Calculated properties

When Mg2HfO4 in C2/m is calculated with r²SCAN, the density is 5.42 g/cc, the energy relative to competing phases is 90 meV per atom and the cohesive energy per atom is 6.26 eV atom⁻¹. We ran linear response in r2SCAN on TiB in Pnma and found that its electron-phonon coupling parameter λel-ph is 0.29. We ran r2SCAN's bands fitted to HSE06's (with spin-orbit coupling) on Mg2ZnS3 in Cc and found that its energy gap Eg of the band structure used, at the HSE06+SOC level is 4.12 eV. When TbCuAl in P-62m is calculated with r²SCAN, the shear modulus G is 43 GPa and the modulus of elasticity in tension is 111 GPa. We ran Boltzmann equation in r2SCAN on Lu4Zr3O12 in P-1 and found that its relative coherence contribution to the lattice thermal conductivity at room temperature (BTE, r2SCAN) is 9.94 %, its ratio of largest to smallest principal lattice thermal conductivity at room temperature from the phonon Boltzmann equation at the r²SCAN level is 1.37, its lattice thermal conductivity along the least conductive direction at room temperature (r2SCAN) is 4.13 W/mK, its mean relative spectral width of the phonon modes at room temperature from Boltzmann transport theory at the r²SCAN level is 2.43 % and its average lattice thermal conductivity at room temperature from the Boltzmann transport equation with r2SCAN is 4.91 W/mK. We ran r2SCAN+rVV10 on La2UTc2(1 1 0) surface in C2/c and found that its surface energy is 1.25 J m⁻². We ran Boltzmann transport at a constant relaxation time (r2SCAN's bands fitted to HSE06's, with spin-orbit coupling) on tetradymite (Bi2Te2S) (temperature: 600, bands: hse06, doping: 19) and found that its Seebeck coefficient at 600 K and an electron concentration of 10¹⁹ cm⁻³ in the constant relaxation time approximation is -173 μV K⁻¹, its electron conductivity effective mass at 600 K and a carrier concentration of 10¹⁹ cm⁻³ is 0.16 m_0, its Nv*K* for 10¹⁹ electrons/cm³ at T = 600 K is 1.4, its doping-optimized n-type power factor at 600 K for a 10 fs scattering time is 6.8 μW/(cm K²), its doping-optimised n-type power factor along the most favourable axis at 600 K for a 10 fs scattering time is 10.1 μW/(cm K²) and its best-to-worst-axis S²σ ratio at 600 K, at the electron concentration that maximises the best-axis S²σ is 36.2. We ran r²SCAN on Hf3AlC in Cmcm and found that its ξ_clean (r²SCAN) is 2726 nm, its intrinsic London penetration depth calculated with r²SCAN is 55 nm, its λ⟨ω²⟩ (r2SCAN) is 310 meV² and its ω_log (r2SCAN) is 18.0 meV.